Computed values

We ran HSE06 hybrid DFT on MgGa2Br8 (#12) and found that its calculated electronic band gap is 4.24 eV.
We ran HSE06 hybrid DFT on Li2ZnF4 (#65) and found that its calculated electronic band gap is 7.62 eV.
We ran HSE06 hybrid DFT on LiGeSbTe (Pmn21) and found that its calculated electronic band gap is 0.75 eV.
We ran HSE06 hybrid DFT on NbOClF (#5) and found that its calculated electronic band gap is 1.73 eV.
We ran HSE06 hybrid DFT on Pb2(BO3)F (#150) and found that its calculated electronic band gap is 3.66 eV.
We ran DD-RSH-CAM with spin-orbit coupling on KICl2 (Pbca) and found that its calculated electronic band gap is 4.94 eV.
When Zn(NH3)CN2 (#14) is calculated with r2SCAN+rVV10, the calculated electronic band gap is 3.45 eV.
We ran HSE06 hybrid DFT on Cu2GaBSe4 (#82) and found that its calculated electronic band gap is 2.12 eV.